Simulation summary

Q: What does r²SCAN give for the (Sn_Hf–Cu_i) defect complex in monoclinic HfO2?
A: The pair binding energy for Sn_Hf (q = 0) + Cu_i (q = +3) ⇌ (Sn_Hf-Cu_i) (q = +3) (positive if bound) is 0.13 eV, the pair binding energy for Sn_Hf (q = 0) + Cu_i (q = +2) ⇌ (Sn_Hf-Cu_i) (q = +2) (positive if bound) is 0.07 eV, the pair binding energy for Sn_Hf (q = 0) + Cu_i (q = +1) ⇌ (Sn_Hf-Cu_i) (q = +1) (positive if bound) is 0.05 eV and the pair binding energy for Sn_Hf (q = -2) + Cu_i (q = +1) ⇌ (Sn_Hf-Cu_i) (q = -1) (positive if bound) is 0.88 eV.

Task: estimate the r2SCAN with HSE06 band edges result for the point defect F_O in tetragonal TaYO4 [I41/a].
Answer: emission linewidth at 300 K for hole capture by the 0 charge state 0.69 eV

Q: What does r²SCAN give for the tetragonal Ir2HoSi2(101) surface [P4/nmm] (IrSi-terminated, with IrSi and IrSi beneath)?
A: The workfunction is 5.06 eV.

Q: What does r²SCAN give for the point defect Vac_Cr (q = 0) in monoclinic Cr2Y2C3 [C2/m] (chromium chemical potential at its upper limit)?
A: The formation energy before relaxation is 3.70 eV and the change in net magnetic moment is 3.7 μB.

Q: What does r2SCAN+rVV10 with HSE06 band edges give for P on As's site in In2AsP [I-42d] (in the growth that favours it most)?
A: The defect formation energy of the 0 charge state for EF at the valence band edge is 0.04 eV.

Q: What does r2SCAN+rVV10 with HSE06 band edges give for Co on Te's site in PtTeSe4 [C2/m]?
A: The (0/−) level relative to the valence band maximum is 0.01 eV and the (0/−) level's depth below the conduction band minimum is 0.42 eV.

Task: estimate the DD-RSH-CAM result for Ca on Zr's site in ZrO2 [Pca21].
Answer: (0/2−) level relative to the valence band maximum 1.79 eV and (0/2−) level's depth below the conduction band minimum 4.65 eV

Q: What does HSE06 give for the (010) surface of Ba(PF6)F [P-1] (ending in F over F and Ba, from the bulk band edges)?
A: The ionisation energy is 9.28 eV.

Task: estimate the r²SCAN result for the orthorhombic InNi2Gd2(010) surface [Cmmm] (In-terminated, with Gd beneath).
Answer: workfunction 4.18 eV

Task: estimate the r2SCAN+rVV10 result for the triclinic RuPr6Br10(011) surface [P-1] (Br-terminated, with Br (out of PrBr), Br, Pr, Pr (out of PrBr) and PrBr beneath).
Answer: outward displacement of the outermost Br atoms relative to the slab centre 0.06 Å

Q: What does r2SCAN+rVV10 give for the rhombohedral PtNiF2(01-15) surface [R-3m] (Pt-terminated, with F beneath)?
A: The workfunction is 5.09 eV.

Q: What does HSE06 give for the (101) surface of In2Sn3S7 [P21/m] (ending in Sn over S, from the bulk band edges)?
A: The ionisation energy is 5.94 eV.

Task: estimate the r²SCAN result for the (C_Al–C_Al) defect complex in alpha-Al2O3 (remark: C_Al–C_Al(-4) may not be converged; C_Al–C_Al(-6) may not be converged).
Answer: (4−/6−) level relative to the valence band maximum 6.08 eV

Task: estimate the HSE06 result for the point defect Ru_Al in AlN.
Answer: (2+/+) level relative to the valence band maximum 0.77 eV, (2+/+) level's depth below the conduction band minimum 4.83 eV, (+/0) level relative to the valence band maximum 2.74 eV, (+/0) level's depth below the conduction band minimum 2.86 eV, (0/−) level relative to the valence band maximum 3.44 eV and (0/−) level's depth below the conduction band minimum 2.16 eV

Q: What does r2SCAN with HSE06 band edges give for the point defect Al_Zn in orthorhombic ordered Mg0.75Zn0.25O [Cmmm]?
A: The (+/0) level relative to the valence band maximum is 5.26 eV and the (+/0) level's depth below the conduction band minimum is 0.03 eV.

Task: estimate the r²SCAN result for the monoclinic IrY2Si2(001) surface [C2/m] (Y-terminated, with Si beneath).
Answer: workfunction 2.97 eV

Task: estimate the r2SCAN+rVV10 result for the point defect Vac_Zn (q = 0) in rhombohedral ordered Cd0.5Zn0.5Te [R3m] (zinc chemical potential at its upper limit).
Answer: formation energy before relaxation 2.69 eV and change in net magnetic moment 0.0 μB

Q: What does DD-RSH-CAM give for the point defect N_O in monoclinic Ga2Na2GeO6 [C2/m] (crystallographic site 4i, (x, y, z) = (0.25, 0, 0.31))?
A: The (+/0) level relative to the valence band maximum is 2.33 eV, the (+/0) level's depth below the conduction band minimum is 4.85 eV, the (0/−) level relative to the valence band maximum is 3.78 eV and the (0/−) level's depth below the conduction band minimum is 3.39 eV.

Task: estimate the r²SCAN result for the monoclinic SnF2(110) surface (Sn-terminated, with F and SnF3 beneath).
Answer: specific surface energy 0.16 J m-2

Task: estimate the r2SCAN+rVV10 with HSE06 band edges result for As on In's site in InAlAs2 [R3m].
Answer: 0–0 transition energy for electron capture starting from charge state +1 0.70 eV, Franck–Condon shift for electron capture at charge +1 0.22 eV, mean energy of the phonons coupled to electron capture by a center of charge +1 26 meV, S (Huang–Rhys, lower bound) for e⁻ capture at q = +1 8.5, classical barrier height Eb for radiationless electron capture at defect charge +1 0.25 eV and emission maximum assuming radiative electron capture by a center of charge +1 0.47 eV

Q: What does DD-RSH-CAM give for the point defect Cd_Se in tetragonal Cd2OSe [I-42d]?
A: The (2+/+) level relative to the valence band maximum is 1.10 eV, the (2+/+) level's depth below the conduction band minimum is 0.03 eV, the (+/0) level relative to the valence band maximum is 1.14 eV and the (+/0) level's depth below the conduction band minimum is 0.00 eV.

Q: What does r²SCAN give for the orthorhombic CuLa4LiO8(010) surface [Cmmm] (O-terminated, with O and 2 La beneath, from the bulk band edges)?
A: The ionisation energy is 4.87 eV.

Q: What does HSE06 give for the point defect F_O in triclinic ordered Ga1.75Al0.25O3 [P-1] (crystallographic site 2i, (x, y, z) = (0.45, 0.22, 0.44))?
A: The (+/0) level relative to the valence band maximum is 4.34 eV and the (+/0) level's depth below the conduction band minimum is 0.04 eV.

Task: estimate the r2SCAN+rVV10 with HSE06 band edges result for the point defect H_i in monoclinic GaTe.
Answer: zero-phonon line for hole capture in charge state 0 1.31 eV, reorganization energy for hole capture by the q = 0 defect 0.20 eV, mean phonon energy Eph for capture of a hole by the 0 charge state 19 meV, lower limit of the Huang-Rhys parameter for hole capture at q = 0 10.5, classical barrier height Eb for nonradiative h⁺ capture at q = 0 1.58 eV and emission maximum assuming radiative hole capture by a center of charge 0 1.11 eV

Q: What does r²SCAN give for the (100) surface of RuSbS [P21/c] (ending in S over Ru)?
A: The specific surface energy is 1.27 J m-2.

Task: estimate the r²SCAN result for the cubic TiBaO3(100) surface (TiO2-terminated, with BaO beneath, from the bulk band edges).
Answer: ionisation energy 7.04 eV

Q: What does r2SCAN+rVV10 give for rhombohedral InYSe3 [R3m]?
A: The energy cost of exfoliation per unit area (ΔE_exf) is 24.0 meV/Å², the energy of exfoliation is 71 meV atom⁻¹, the vacuum potential jump across the isolated layer is 2.00 eV, the monolayer thickness t (top to bottom atomic plane) is 6.76 Å and the relaxation strain of the exfoliated layer is 0.0 %.

Q: What does r2SCAN with HSE06 band edges give for the point defect Vac_Al in YAG (Al5Y3O12) [Ia-3d] (24d site (0.38, 0, 0.25))?
A: The 300 K emission peak width (FWHM) for capture of a CBM electron by the -2 charge state is 0.74 eV.

Task: estimate the HSE06 result for the rhombohedral ZrCaO3(01-12) surface [R-3] (O-terminated, with O and Ca beneath, from the bulk band edges).
Answer: ionisation energy 6.55 eV

Q: What does r2SCAN with HSE06 band edges give for N on O's site in corundum-type In2O3 [R-3c]?
A: The (3+/2+) level relative to the valence band maximum is 1.11 eV, the (3+/2+) level's depth below the conduction band minimum is 1.62 eV, the (0/−) level relative to the valence band maximum is 2.25 eV and the (0/−) level's depth below the conduction band minimum is 0.49 eV.

Q: What does HSE06 give for Se on S's site in As2Se2S [C2/m]?
A: The (0/2−) level relative to the valence band maximum is 0.88 eV and the (0/2−) level's depth below the conduction band minimum is 0.23 eV.

Task: estimate the r²SCAN result for the cubic Ga4Cr(110) surface [Im-3m] (CrGa2-terminated, with 2 Ga beneath).
Answer: workfunction 4.27 eV